With DFT (PBEsol), we obtain for a Ca3Sn(10-11) slab (P6_3/m, no. 176) (12.4 Å film) a DOS within ~0.2 eV of E_F of 0.688 states/eV per atom. With DFT (r2SCAN), we obtain for a ScZr2Co(100) slab (Pnma, no. 62) (9.2 Å film) a calculated E_g of 0.00 eV. Calculations on Bi at the Cu position (4-fold site) in Cu2SO5 (C2/m, no. 12) (12.5% Bi) with HISS (remark: doubtful) yield a calculated maximum gap around the Fermi energy of 2.202 eV. With r2SCAN+rVV10, we obtain for a neutral missing Ni atom in Ni2AuIn (P4/mmm, no. 123) (32-atom cell, from the pure elements) a ΔE_f of 0.41 eV. Calculations on LaPd5Al2 (I4/mmm, no. 139) with DFT (r2SCAN) yield a formation energy of -0.91 eV per atom. Calculations on Hf2NiSi2 (P4/mbm, no. 127) with hybrid DFT (HSE06) yield a calculated E_g of 0.00 eV. With hybrid DFT (HSE06), we obtain for a VPd5Au2(100) slab (I4/mmm, no. 139) (5.9 Å film) a DOS within ~0.2 eV of E_F of 0.224 states/eV per atom, a near-E_F spin polarization of 29.06 % and a maximum local spin moment of 1.979 μ_B. Calculations on a CoPt4Ni(110) slab (P4/mmm, no. 123) (3.8 Å film) with DFT (r2SCAN) yield a net magnetization of 0.84 μ_B/atom. With DFT (PBEsol), we obtain for the (11-20) surface of HfTiN (P3m1) (6.2 Å film) a work function Φ of 3.19 eV. Calculations on xenotime-type dysprosium arsenate with TASK yield a DOS within ~0.4 eV of E_F of 0.559 states/eV per atom, a near-E_F spin polarization of -100 % and a maximum local spin moment of 4.813 μ_B. With DFT (PBEsol), we obtain for the (100) surface of SrMg2Rh2 (P4/mbm) (11.6 Å film) a work function Φ of 3.91 eV. Calculations on a CuAl4(10-11) slab (R-3m, no. 166) (12.1 Å film) with MS-PBEl yield a work function Φ of 4.18 eV. With r2SCAN+D3(BJ)-ATM, we obtain for the neutral Ba self-interstitial in Ba2VPO7 (Cm, no. 8) (33-atom cell) a calculated maximum gap around the Fermi energy of 2.929 eV and a calculated electronic gap between occupied and empty levels of 0.397 eV. Calculations on O substituting for N (site 2 of 2) in Ta2WCN2 (P1) (1 in 12) with HISS yield a DOS within ~0.4 eV of E_F of 0.134 states/eV per atom. With DFT (PBEsol), we obtain for a neutral Nb-on-Ti antisite defect in TiNb3CN3 (Pm-3m, no. 221) (32-atom cell) a DOS within ~0.4 eV of E_F of 0.445 states/eV per atom. With DFT (PBEsol), we obtain for Au4Cu4Ge (I4/mmm, no. 139) (remark: without LO-TO splitting) an ω_max(Γ) of 187 cm^-1. Calculations on Zn2CdInGa2 (P4mm, no. 99) with hybrid DFT (HSE06) yield a DOS within ~0.4 eV of E_F of 0.320 states/eV per atom. Calculations on a zinc oxide(11-20) slab (R3m, no. 160) (8.1 Å film) with hybrid DFT (HSE06) yield a calculated E_g of 2.90 eV. Experimentally, bulk ZnO (phase not stated) has a band gap of 3.37 eV (intrinsic ZnO). Calculations on Pd at the Cu position in Pt7Cu (Fm-3m, no. 225) (1 in 4) with hybrid DFT (HSE06) yield a DOS within ~0.4 eV of E_F of 0.943 states/eV per atom. Calculations on an iron diboride(10-10) slab (P6_3/mmc, no. 194) (4.8 Å film) with DFT (r2SCAN) yield a DOS within ~0.2 eV of E_F of 0.236 states/eV per atom, a near-E_F spin polarization of -15.25 % and a maximum local spin moment of 1.212 μ_B. With DFT (r2SCAN), we obtain for a neutral In vacancy (site 2 of 3) in PdIn6 (P4/mmm) (28-atom cell, Pd-rich) (remark: doubtful) a ΔE_f of 0.17 eV. With rev-vdW-DF2, we obtain for Sb2As2Te3 (Pm, no. 6) a formation energy of -0.03 eV per atom. With LAK, we obtain for InAl4P4As (R3m) a calculated E_g of 1.96 eV. With WC, we obtain for a K2MgGeS4(100) slab (I-42m, no. 121) (7.6 Å film) an electron affinity of 3.33 eV. With mBEEF, we obtain for the (11-20) surface of Ge2Te3 (R-3m) (4.1 Å film) a work function Φ of 5.37 eV. With r2SCAN+D3(BJ)-ATM, we obtain for a neutral S-on-Te antisite defect (site 2 of 3) in Nb2W2S5Te3 (P3m1, no. 156) (36-atom cell) a DOS within ~0.4 eV of E_F of 0.424 states/eV per atom. Calculations on Zn at the In position in Mg2Ag2In (P4/mbm, no. 127) (1 in 6) with DFT (r2SCAN) (remark: doubtful) yield an energy of substitution of 0.50 eV. Calculations on an In2PSb(110) slab (Amm2, no. 38) (3.6 Å film) with N12 yield a DOS within ~0.2 eV of E_F of 0.347 states/eV per atom. With DFT (r2SCAN), we obtain for Ge substituting for In in chalcopyrite AgInS2 (I-42d) (1 in 8) a lattice parameter a of 5.887 Å, a c lattice constant of 11.29 Å, an average of the 4 shortest interatomic distances from the doping site of 2.384 Å and a ΔV_atom/V_atom of -0.638 %. With DFT (PBEsol), we obtain for a Fr2Tl3I5(010) slab (C2/m, no. 12) (10.1 Å film) a γ_surf of 0.13 J m-2. With DFT (r2SCAN), we obtain for a Sc5Co4Ga(110) slab (P4/mmm, no. 123) (4.4 Å film) a DOS within ~0.2 eV of E_F of 0.869 states/eV per atom, a near-E_F spin polarization of -33.04 % and a maximum local spin moment of 1.466 μ_B. Calculations on an Y4ZnAl3(110) slab (P4/mmm, no. 123) (5.0 Å film) with DFT-LDA yield a work function Φ of 2.59 eV.